{"compound": "(001) W₆Ta surface", "space_group": "#139", "system": "film thickness 11.1 Å", "method": "DFT-HSE06", "WF [eV]": 4.02}
{"compound": "TlCsTe", "space_group": "#156", "method": "DFT (LDA)", "C13 [GPa]": 17.60, "C33 [GPa]": 20.83, "C44 [GPa]": 15.74, "polycrystalline Poisson's ratio ν (Hill average)": 0.346, "polycrystalline longitudinal sound velocity [km/s]": 2.152, "polycrystalline transverse sound velocity [km/s]": 1.045}
{"compound": "(100) Y₃PSb₂ surface", "space_group": "#139", "system": "film thickness 10.5 Å", "method": "DFT-r2SCAN", "remark": "doubtful", "DOS near EF (about ±0.2 eV) [states/eV per atom]": 0.274}
{"compound": "In₃N₂As", "space_group": "#156", "system": "tin-for-arsenic substitution (site 2 of 2), site fraction 1/6", "method": "DFT-r2SCAN", "remark": "doubtful", "M_tot per cell [μB]": 0.125, "highest spin magnetic moment among all atomic sites [μB]": 0.028}
{"compound": "Nb₇B₆S", "space_group": "#5", "system": "intermediate defect pair", "method": "r2SCAN+SOC", "DOS near EF (about ±0.4 eV) [states/eV per atom]": 0.366}
{"compound": "GaAlIn₂NAs₃", "space_group": "#39", "method": "TM", "DOS near EF (about ±0.4 eV) [states/eV per atom]": 0.059}
{"compound": "Al₂AsSb", "space_group": "#8", "system": "neutral aluminum vacancy (next to 1 Al, 2 As and 4 Sb), supercell size: 32 atoms, reference: pure elements", "method": "rev-vdW-DF2", "remark": "doubtful: it includes the strain energy of another functional's geometry", "energy of formation [eV]": 0.62}
{"compound": "Mg4IrPtAl2", "space_group": "P-6m2", "method": "BLYP", "DOS near EF (about ±0.4 eV) [states/eV per atom]": 0.438}